Calculated properties

| Crystal | Space group | Case | Theory | Result |
|---|---|---|---|---|
| LiSbO$_3$ (lithium antimonate) | R$\bar{3}$c, #167 | - | r2SCAN | elastic constant C33 283.6 GPa; elastic constant C44 128.6 GPa; Poisson's ratio (Hill average) 0.227; longitudinal speed of sound in a polycrystal 7.448 km/s; transverse speed of sound in a polycrystal 4.425 km/s; elastic Debye temperature 669.3 K |
| WMo$_2$TiSe$_8$ | P3m1, #156 | +2.4% axial strain in the [11$\bar{2}$0] direction | LDA | density of states within about 0.4 eV of the Fermi level 0.167 states/eV per atom |